Simulation summary

## cadmium telluride CdTe₂ (space group Pa3̄, cubic), temperature: 600, carriers: holes, doping: 19
DFT (r2SCAN) results
mobility of holes at 600 K by AMSET along the second-best axis: 33 cm²/(V s)
share of polar phonons in the pure crystal's scattering of holes at 600 K: 95 %
rate at which polar phonons scatter holes in the pure crystal at 600 K: 118.0 per ps
mobility with 10¹⁹ holes per cm³ at 600 K by AMSET: 31 cm²/(V s)
conductivity with 10¹⁹ holes per cm³ at 600 K by AMSET: 49 S/cm
peak power factor with holes at 600 K by AMSET along the best axis: 25.2 μW/(cm K²)